Within diffusion Monte Carlo on cohesion (with LDA's fixed nodes, against r2SCAN+rVV10), barium carbide (BaC2) (P4_2/mnm) is found to have a correction by diffusion Monte Carlo to the cohesive energy of -0.12 eV per atom. Be37Si5P26 (C222) was studied in diffusion Monte Carlo on cohesion (with LDA's fixed nodes, against r2SCAN), where its correction by diffusion Monte Carlo to the cohesive energy equals -0.23 eV per atom. ordered Ba0.5Sr0.5I2 (P2_1/m) was studied in diffusion Monte Carlo on cohesion (with LDA's fixed nodes, against r2SCAN), where its correction by diffusion Monte Carlo to the cohesive energy equals 0.18 eV per atom. Within diffusion Monte Carlo on cohesion (with LDA's fixed nodes, against r2SCAN), rock-salt CaTe (Fm-3m) is found to have a correction by diffusion Monte Carlo to the cohesive energy of -0.05 eV per atom. Al5B3C6 (Cm) was studied in diffusion Monte Carlo on cohesion (with LDA's fixed nodes, against r2SCAN), where its correction by diffusion Monte Carlo to the cohesive energy equals -0.04 eV per atom. Within diffusion Monte Carlo on cohesion (with LDA's fixed nodes, against r2SCAN), calcium silicon nitride (CaSiN2) (Cmce) is found to have a correction by diffusion Monte Carlo to the cohesive energy of -0.06 eV per atom. Within diffusion Monte Carlo on cohesion (with LDA's fixed nodes, against r2SCAN), Y9Sb7O24 (R3m) is found to have a correction by diffusion Monte Carlo to the cohesive energy of 0.00 eV per atom. Within diffusion Monte Carlo on cohesion (with LDA's fixed nodes, against r2SCAN+rVV10), phosphonium bromide (PH4Br) (P4/nmm) is found to have a correction by diffusion Monte Carlo to the cohesive energy of -0.02 eV per atom. Within diffusion Monte Carlo on cohesion (with LDA's fixed nodes, against r2SCAN+rVV10), B6S (Pmna) is found to have a correction by diffusion Monte Carlo to the cohesive energy of -0.24 eV per atom. yttrium metaborate (YB3O6) (Ibam) was studied in diffusion Monte Carlo on cohesion (with LDA's fixed nodes, against r2SCAN), where its correction by diffusion Monte Carlo to the cohesive energy equals 0.06 eV per atom. LiSbN2 (R-3m) was studied in diffusion Monte Carlo on cohesion (with LDA's fixed nodes, against r2SCAN), where its correction by diffusion Monte Carlo to the cohesive energy equals 0.12 eV per atom. BrF5 (Pnma) was studied in diffusion Monte Carlo on cohesion (with LDA's fixed nodes, against r2SCAN+rVV10), where its correction by diffusion Monte Carlo to the cohesive energy equals -0.29 eV per atom. Within diffusion Monte Carlo on cohesion (with LDA's fixed nodes, against r2SCAN+rVV10), ZrNBr (Pmmn) is found to have a correction by diffusion Monte Carlo to the cohesive energy of 0.03 eV per atom. silicon pyrophosphate (SiP2O7) (R-3) was studied in diffusion Monte Carlo on cohesion (with LDA's fixed nodes, against r2SCAN), where its correction by diffusion Monte Carlo to the cohesive energy equals 0.00 eV per atom. Within diffusion Monte Carlo on cohesion (with LDA's fixed nodes, against r2SCAN+rVV10), Ca2Si (Fm-3m) is found to have a correction by diffusion Monte Carlo to the cohesive energy of -0.38 eV per atom. As2Te2Se (R-3m) was studied in diffusion Monte Carlo on cohesion (with LDA's fixed nodes, against r2SCAN+rVV10), where its correction by diffusion Monte Carlo to the cohesive energy equals -0.22 eV per atom. Within diffusion Monte Carlo on cohesion (with LDA's fixed nodes, against r2SCAN), aluminum orthoborate (AlBO3) (P2_1/c) is found to have a correction by diffusion Monte Carlo to the cohesive energy of -0.01 eV per atom. Within diffusion Monte Carlo on cohesion (with LDA's fixed nodes, against r2SCAN+rVV10), Be2SbO3F (R3) is found to have a correction by diffusion Monte Carlo to the cohesive energy of -0.21 eV per atom. Within diffusion Monte Carlo on cohesion (with LDA's fixed nodes, against r2SCAN), AlB3C3 (R-3c) is found to have a correction by diffusion Monte Carlo to the cohesive energy of -0.10 eV per atom. Within diffusion Monte Carlo on cohesion (with LDA's fixed nodes, against r2SCAN+rVV10), Be4AlC2N (P6_3mc) is found to have a correction by diffusion Monte Carlo to the cohesive energy of -0.34 eV per atom. Within diffusion Monte Carlo on cohesion (with LDA's fixed nodes, against r2SCAN+rVV10), TeF6 (Pnma) is found to have a correction by diffusion Monte Carlo to the cohesive energy of -0.37 eV per atom. ordered Cs2Te0.25Se0.75 (Pm-3m) was studied in diffusion Monte Carlo on cohesion (with LDA's fixed nodes, against r2SCAN), where its correction by diffusion Monte Carlo to the cohesive energy equals 0.17 eV per atom. silica (SiO2) (P3_121) was studied in diffusion Monte Carlo on cohesion (with LDA's fixed nodes, against r2SCAN+rVV10), where its correction by diffusion Monte Carlo to the cohesive energy equals -0.04 eV per atom. strontium scandate (SrSc2O4) (Cmcm) was studied in diffusion Monte Carlo on cohesion (with LDA's fixed nodes, against r2SCAN), where its correction by diffusion Monte Carlo to the cohesive energy equals -0.04 eV per atom.